Calculated properties

beta-Si3N4 (P63/m), Os on Si's site, charge +1, spin 1/2, about Cs symmetry, nucleus: N with 2 Si at 1.75 Å and 1 Os at 1.96 Å, 1.96 Å from the atom with the most spin
functional: DD-PBE0 on HSE06 geometries
isotropic ¹⁴N hyperfine coupling a: -4.53 MHz
axial ¹⁴N hyperfine coupling b (A∥ = a + 2b): 1.35 MHz
quadrupole coupling eQVzz/h of ¹⁴N: -2.95 MHz
net spin on the atom (in its Voronoi cell): 0.026 electrons

wurtzite aluminium nitride, Zr(Al)–Y(Al), charge 0, spin 1/2, about Cs symmetry, nucleus: N with 3 Al at 1.88 to 1.90 Å, 1 Zr at 2.15 Å and 1 Y at 2.93 Å, 2.15 Å from the atom with the most spin
functional: DD-PBE0 on HSE06 geometries
isotropic ¹⁴N hyperfine coupling a: -1.39 MHz
axial ¹⁴N hyperfine coupling b (A∥ = a + 2b): 2.28 MHz
quadrupole coupling eQVzz/h of ¹⁴N: -0.85 MHz
net spin on the atom (in its Voronoi cell): 0.066 electrons

hexagonal gallium mononitride, V(Ga)–Mn(Ga), charge -3, spin 2, about Cs symmetry, nucleus: N with 1 Mn at 1.83 Å and 2 Ga at 1.87 Å, 1.83 Å from the atom with the most spin
functional: HSE06
remark: may be spin-contaminated
isotropic ¹⁴N hyperfine coupling a: -0.91 MHz
axial ¹⁴N hyperfine coupling b (A∥ = a + 2b): -4.62 MHz
quadrupole coupling eQVzz/h of ¹⁴N: -2.03 MHz
field-gradient asymmetry η: 0.88
net spin on the atom (in its Voronoi cell): -0.255 electrons
net s spin on the atom (in its PAW sphere): -0.006 electrons

Si2N2O (Cmc21), Co on Si's site, charge +1, spin 3, about C1 symmetry, nucleus: N with 2 Si at 1.72 to 1.73 Å and 1 Co at 1.80 Å, 1.8 Å from the atom with the most spin
functional: r2SCAN on HSE06 geometries
remark: in a test radical the isotropic part was over 25% off the all-electron value
isotropic ¹⁴N hyperfine coupling a: 7.52 MHz
axial ¹⁴N hyperfine coupling b (A∥ = a + 2b): 1.57 MHz

h-boron nitride (P6_3/mmc, No. 194), O(N)–Al(B), at the measured lattice, charge 0, spin 1/2, about Cs symmetry, nucleus: N with 3 B at 1.45 to 1.51 Å and 1 Al at 2.26 Å, 1.51 Å from the atom with the most spin
functional: r2SCAN on HSE06 geometries
remark: in a test radical the isotropic part was over 25% off the all-electron value
isotropic ¹⁴N hyperfine coupling a: 34.5 MHz
axial ¹⁴N hyperfine coupling b (A∥ = a + 2b): 4.50 MHz